Computed values

Rh3Ca2As (R-3m), point defect H(i)⁰, 24-atom supercell / HISS / density of electronic states g(E) within roughly 0.4 eV on either side of the Fermi level 0.338 states/eV per atom
C38-type AlMnGe, point defect Pd(Al), 1 out of 8 / PBEsol / density of electronic states g(E) within roughly 0.4 eV on either side of the Fermi level 0.477 states/eV per atom / spin polarization near EF -18.56 % / total magnetization of the cell 14.78 Bohr magnetons / maximum spin magnetic moment on a single atom 1.912 Bohr magnetons
HfTiTa2Ge2 (I4mm) / PBEsol / density of electronic states g(E) within roughly 0.4 eV on either side of the Fermi level 0.537 states/eV per atom
BiAg4Sb (F-43m), point defect Ge(Bi), 1 out of 4 / HSE06 / density of electronic states g(E) within roughly 0.4 eV on either side of the Fermi level 0.350 states/eV per atom
CoPt3Se8 (R-3m), Pd substituting for Pt, 8.33% Pd / rVV10 / density of electronic states g(E) within roughly 0.4 eV on either side of the Fermi level 0.435 states/eV per atom
NbMoS3Se (P1), I substituting for Se, 1 in 6 / HSE06+D3(BJ) / density of electronic states g(E) within roughly 0.4 eV on either side of the Fermi level 0.321 states/eV per atom
Sn3Mg (I4/mmm), point defect In(Sn) (site 2 of 2), 1 out of 24 / LDA / density of electronic states g(E) within roughly 0.4 eV on either side of the Fermi level 0.468 states/eV per atom
In2CuNb (P4/mmm) / r2SCAN / density of electronic states g(E) within roughly 0.4 eV on either side of the Fermi level 0.263 states/eV per atom
W2VGeSi5 (I4mm), point defect Mo(V), 1 out of 4 / PBEsol / density of electronic states g(E) within roughly 0.4 eV on either side of the Fermi level 0.246 states/eV per atom
La4Rh (I41/amd), neutral La-on-Rh antisite, 30-atom cell / HSE06 / density of electronic states g(E) within roughly 0.4 eV on either side of the Fermi level 0.919 states/eV per atom
PdNi3Ga3Al (R3), neutral C interstitial, 32-atom cell / HSE06 / density of electronic states g(E) within roughly 0.4 eV on either side of the Fermi level 0.169 states/eV per atom
Ga4Au3PdBa2 (P-4m2) / HSE12 / density of electronic states g(E) within roughly 0.4 eV on either side of the Fermi level 0.415 states/eV per atom
Ga3Zn4PdLa2 (P-4m2), point defect V(La)⁰, 30-atom supercell / PBEsol / density of electronic states g(E) within roughly 0.4 eV on either side of the Fermi level 0.460 states/eV per atom
Nb3Ir (Pm-3n), Ge substituting for Nb, 1 in 24 / TM / density of electronic states g(E) within roughly 0.4 eV on either side of the Fermi level 0.727 states/eV per atom
Bi3Y4PS4 (I-42m) / r2SCAN (remark: doubtful) / density of electronic states g(E) within roughly 0.4 eV on either side of the Fermi level 0.058 states/eV per atom / formation energy referenced to the P4/nmm phases of YBiS and YPS 9.489 meV per atom
Hf8C4N3 (C2/m) / r2SCAN+D3(BJ) / density of electronic states g(E) within roughly 0.4 eV on either side of the Fermi level 0.228 states/eV per atom
hexagonal Ti5Si3, point defect C(Si), 8.33% C doping / optPBE-vdW / density of electronic states g(E) within roughly 0.4 eV on either side of the Fermi level 0.757 states/eV per atom
Ag14PdPt (Amm2), point defect Pt(Ag)⁰ (site 2 of 7), 32-atom supercell / HSE03 / density of electronic states g(E) within roughly 0.4 eV on either side of the Fermi level 0.262 states/eV per atom
Ta2NbW3 (Cmmm) / PBEsol / density of electronic states g(E) within roughly 0.4 eV on either side of the Fermi level 0.699 states/eV per atom
Mg4Ag2Cu (R-3m) / r2SCAN / density of electronic states g(E) within roughly 0.4 eV on either side of the Fermi level 0.311 states/eV per atom
cubic Laves phase LaAl2 (Fd-3m), Ga substituting for Al, 1 in 16 / r2SCAN+D3(BJ) / density of electronic states g(E) within roughly 0.4 eV on either side of the Fermi level 0.549 states/eV per atom
HfGa2Al3 (P-4m2) / HSE06 / density of electronic states g(E) within roughly 0.4 eV on either side of the Fermi level 0.297 states/eV per atom
Rh3Ti2Mg (P4/mmm), point defect Ni(Rh) (next to 4 Mg, 6 Rh and 4 Ti), 1 out of 12 / OFR2 / density of electronic states g(E) within roughly 0.4 eV on either side of the Fermi level 0.817 states/eV per atom
Bi2Sn8As3P (Pm) / r2SCAN / density of electronic states g(E) within roughly 0.4 eV on either side of the Fermi level 0.342 states/eV per atom / formation energy referenced to the R-3m phases of Sn4BiP2 and Sn4BiAs2 1.309 meV per atom
Ni3Ti (C2/m), point defect Pt(Ni) (site 1 of 2), 1 out of 27 / r2SCAN+rVV10 (remark: doubtful: the average over energy may be far from the value at the Fermi level itself, and can even change the other way) / density of electronic states g(E) within roughly 0.4 eV on either side of the Fermi level 0.347 states/eV per atom
Hf4FeIr3 (I4/mmm) / r2SCAN / density of electronic states g(E) within roughly 0.4 eV on either side of the Fermi level 0.551 states/eV per atom / spin polarization near EF 20.20 % / maximum spin magnetic moment on a single atom 2.040 Bohr magnetons
Rh3Ta (R-3m) / PBEsol / density of electronic states g(E) within roughly 0.4 eV on either side of the Fermi level 0.599 states/eV per atom / Hill shear modulus 175.8 GPa / isotropic Young's modulus in the Voigt–Reuss–Hill (VRH) scheme 439.7 GPa / C11 551.9 GPa / C12 179.1 GPa / C13 151.7 GPa
ZnPt5As (P4/mmm) / MS0 / density of electronic states g(E) within roughly 0.4 eV on either side of the Fermi level 0.446 states/eV per atom
PtMo3Se4Te4 (R3m) / r2SCAN / density of electronic states g(E) within roughly 0.4 eV on either side of the Fermi level 0.320 states/eV per atom
AuTa2 (P4/nmm) / HSE06 / density of electronic states g(E) within roughly 0.4 eV on either side of the Fermi level 0.506 states/eV per atom
Mo2WNbSi8 (I4/mmm), point defect V(Si)⁰ (next to 1 Mo, 2 Nb, 5 Si and 2 W), 24-atom supercell / HSE06 / density of electronic states g(E) within roughly 0.4 eV on either side of the Fermi level 0.299 states/eV per atom
MgMnCu2S4 (I-42m), In substituting for Cu, 1 in 8 / r2SCAN / density of electronic states g(E) within roughly 0.4 eV on either side of the Fermi level 0.389 states/eV per atom / spin polarization near EF 77.69 % / total magnetization of the cell 14 Bohr magnetons / maximum spin magnetic moment on a single atom 3.941 Bohr magnetons